r2SCAN+U predicts that VBO4 [P2/c] has an E_form of -2.43 eV per atom.
DFT-r2SCAN predicts that LiBe2AlS4 [I-42m] has an E_form of -1.30 eV per atom.
DFT-r2SCAN predicts that Cs2RbGaOS2 [P21/c] has an E_form of -1.50 eV per atom.
DFT-r2SCAN predicts that TlP [P212121] has an E_form of 0.03 eV per atom.
DFT-r2SCAN predicts that Sc2PdSi3 [Pmmn] has an E_form of -0.77 eV per atom.
DFT-r2SCAN gives Mn2Fe3Co3 [Pmmm] an E_form of -0.10 eV per atom.
DFT-r2SCAN predicts that Co6AlGe [P4/mmm] has an E_form of -0.13 eV per atom.
DFT-r2SCAN gives Fe2Co [I4/mmm] an E_form of -0.17 eV per atom.
B3LYP predicts that Ga2Ti8GeO21 [Imm2] has an E_form of -2.94 eV per atom.
r2SCAN+rVV10 gives PbY2Mn3Te14 [P4mm] an E_form of -0.56 eV per atom.
r2SCAN+rVV10 gives RuWN2 [P63/mmc] (spin polarization neglected) an E_form of 0.16 eV per atom.
DFT-r2SCAN predicts that Ta2Mo4C3N3 [Cm] has an E_form of -0.64 eV per atom.